Calculations on V_O + S near the interface of a-Al₂O₃ on a-InGaZnO₄ (2.0 Å into the amorphous Al2O3 from interface 1) with HISS (remark: one site in one model; a lower structure may be missing; not checked against measurements) yield an energy released on binding a free S atom, with the defect in charge state +2 both before and after of 2.47 eV, a sulfur binding energy (positive when bound, relative to the free atom) for EF at the top of the valence band of amorphous InGaZnO₄ of 2.47 eV, a binding energy of S relative to a free S atom (positive if bound), Fermi level at midgap of amorphous InGaZnO₄ of 2.47 eV and an energy required to remove the S atom to a free atom, with the Fermi level at the CBM of amorphous InGaZnO₄ of 4.24 eV.
With r²SCAN, we obtain for an O atom (bonded to 1 In, 1 Ga and 1 Zn; 3.40 Å from the defect) at an O vacancy holding one H (charge +1; as H on metal; the missing O was bonded to 1 Ga and 2 Zn; nearest metals Ga at 1.5 Å, Zn at 2.0 Å, Zn at 2.6 Å, Ga at 2.9 Å and Ga at 2.9 Å) in amorphous InGaZnO₄ quenched at 3 K/ps (remark: not checked against measurements; a learned potential made the glass; includes a lasting rearrangement of the glass; without the cell's charged background, about 0.2 eV higher per unit of positive charge; with the core hole its sign may differ) a ΔEB(O 1s, initial state) with respect to the pristine-film O average of -0.57 eV and an O 1s BE shift (initial state only, same atom, defective minus pristine) of -0.14 eV.